According to r2SCAN+rVV10, the reaction N-SiH3* + NH3 + NH3 → N-SiH2(NH2)* + H2 + NH3 (co-reactant's ligand exchange; following N-H* + SiH3(NiPr2) → N-SiH3* + HNiPr2; the grafted Si is bonded to one NH of the surface) on NH2/NH-terminated β-Si3N4(0001) (6.0 NH2 nm⁻², 6.0 NH nm⁻²) (surface supercell of 1.50 nm²) has a Si-N bond length of the newly formed bond in the product of 1.73 Å.
At the r2SCAN+rVV10 level, the reaction O-SiH(NMe2)2* + NH3 → O-SiH(NH2)(NMe2)* + HNMe2 (co-reactant's ligand exchange; following O-H* + SiH(NMe2)3 → O-SiH(NMe2)2* + HNMe2; the grafted Si is bonded to one O of the surface) on α-cristobalite SiO2(101) with 4.9 single silanols per nm² (1.63 nm² cell) shows a Si-N bond length of the newly formed bond in the product of 1.74 Å and a H-O bond length of the newly formed bond in the product of 0.96 Å.
According to r2SCAN+rVV10, the reaction N-H* + Si(nPr)(OMe)3 → N-Si(nPr)(OMe)2* + MeOH (Si(nPr)(OMe)3 = trimethoxy(propyl)silane) on AlN(0001), with NH2 on three in four of the top Al atoms and NH3 on the rest (1.00 nm² cell) (remark: the polar slab has an unscreened field) has a length of the new Si-N bond in the product of 1.71 Å.
At the r2SCAN+rVV10 level, the reaction SiH4(g) → SiH3* + H* (dissociative adsorption; SiH3 goes to the N atom and H to the In atom) at two bonded surface atoms (bare In and bare N) on InN(10-10) clean surface (surface supercell of 1.61 nm²) shows a Si-N bond length of the newly formed bond in the product of 1.72 Å and a H-In bond length of the newly formed bond in the product of 1.73 Å.
At the r2SCAN+rVV10 level, the reaction Si-H* + SiMe3(NMe2) → Si-NMe2* + SiHMe3 (SiMe3(NMe2) = (dimethylamino)trimethylsilane) on Si(110) at 1 ML H coverage (one H on every top-layer Si) (supercell area of 1.25 nm²) shows a length of the new Si-N bond in the product of 1.74 Å.
According to r2SCAN+rVV10, the reaction SiH4(g) → SiH3* + H* (dissociative adsorption; SiH3 goes to the N atom and H to the Ga atom) at two top atoms that surface each other across a trough (bare Ga and bare N) on GaN(10-10) clean surface (surface supercell of 1.32 nm²) has a Si-N bond length of the newly formed bond in the product of 1.74 Å and a H-Ga bond length of the newly formed bond in the product of 1.59 Å.